Computed values

IrO2 in P42/mnm, bound S–vacancy pair, with the vacancy on the O site,, 3 Ir and 1 O around the S atom, energy to form the vacancy counted, S2 gas as the S source, removed O placed in a pure O reservoir by PBEsol on rescaled r2SCAN geometries (remark: not checked against measurements) => solution energy E_sol excluding zero-point energy 1.68 eV, heat of solution with the ZPE correction calculated in r2SCAN 1.75 eV
Zn_i in amorphous Zn2SiO4, charge state q = +2, electron chemical potential at midgap, average over the cells' most stable sites by DFT-r2SCAN (remark: not checked against measurements; a learned potential made the glass) => solution energy relative to bulk Zn -1.08 eV, insertion energy relative to an isolated Zn atom -2.55 eV
Mo3Si in Pm-3n, point defect Re_i by optB86b-vdW on r2SCAN geometries (remark: not checked against measurements; it pushes an atom of Si off its site) => solution energy of Re relative to bulk Re 6.95 eV
Ir_i in amorphous ZrSiO4, charge state q = +3, electron chemical potential at midgap, average over the cells' most stable sites by DD-PBE0 on r2SCAN geometries (remark: not checked against measurements; a learned potential made the glass) => insertion energy relative to an isolated Ir atom -3.08 eV